First-principles data

DFT (r2SCAN) predicts that CsRbTe in Pnma has a ΔE_f of -1.24 eV atom⁻¹. r²SCAN+rVV10 gives Ba2CdO3 in Cmcm a ΔE_f of -2.24 eV atom⁻¹. HSEsol predicts that Rb2AlS2I in Cmmm has a ΔE_f of -1.47 eV atom⁻¹. DFT (r2SCAN) predicts that Na2RhAs in Cmcm has a ΔE_f of -0.33 eV atom⁻¹. r²SCAN+U predicts that CoFeReO6 in P42nm has a ΔE_f of -1.64 eV atom⁻¹. DFT (r2SCAN) predicts that Dy4MoAl7 in F-43m has a ΔE_f of -0.48 eV atom⁻¹. r²SCAN+U predicts that CsFeCr2O8 in P-3 has a ΔE_f of -1.82 eV atom⁻¹. DFT-PBE gives Cs3Mo2Cl9 in R3m a ΔE_f of -1.49 eV atom⁻¹. DFT (r2SCAN) gives Tl2C2O5 in C2 a ΔE_f of -1.22 eV atom⁻¹. DFT-PBE predicts that CsPdF3 in Pm-3m has a ΔE_f of -1.85 eV atom⁻¹. DFT (r2SCAN) gives BeGeN2 in Pmc21 a ΔE_f of -0.77 eV atom⁻¹. DFT-PBE predicts that K2NaSb in P63/mmc has a ΔE_f of -0.45 eV atom⁻¹.